DFT results

an extra Re atom in amorphous TiSi, relaxed from the largest voids, mean over sites by r2SCAN meta-GGA (remark: a learned potential made the glass) -> q_Bader(Re) at the lowest-barrier saddle point -1.23 e, QTAIM atomic volume of Re at the saddle point of the hop with the smallest migration barrier 21.7 Å3, m_Re at the transition state (TS) of the lowest-barrier hop 0 μB, Re nearest-neighbor distance in the transition state of the easiest hop 2.38 Å
MoN (molybdenum nitride) in Pnma, point defect Re_i by r2SCAN meta-GGA -> Re Bader charge 0.79 e, local magnetic moment on Re 0 μB, trace of the relaxation volume tensor 23.2 Å3, d_min(Re-N) 1.90 Å, d_min(Re-Mo) 2.47 Å
one Re atom on free-standing monolayer 1H-MoSe2 with a vacancy of one Mo and three of its Se neighbours (cut from the upper face), where it lands from above by r2SCAN+rVV10 -> net Bader charge of Re 0.25 e, m_Hirshfeld(Re) 0.78 μB, N↑ − N↓ 1 μB, shortest Re–Se interatomic distance 2.42 Å, shortest Re–Mo interatomic distance 2.95 Å
RhSi (rhodium silicide) in Pnma, rhenium diffusion by exchange with a vacancy, on Rh's site, paired with a vacancy of Rh, axes b < a < c by r2SCAN meta-GGA -> Bader charge on Re in the most stable configuration -0.63 e, m_Re, lowest-energy state 0 μB, ΔV_rel (ground state) -2.3 Å3, d_min(Re-Si) in the lowest-energy configuration 2.41 Å, d_min(Re-Rh) in the lowest-energy configuration 2.97 Å
Re on Ta's site in amorphous Ir45Ta55, mean over sites by r2SCAN meta-GGA (remark: a learned potential made the glass) -> net Bader charge of Re -0.52 e, VB(Re) 17.2 Å3, Re magnetic moment 0 μB, nearest-neighbour distance from Re 2.61 Å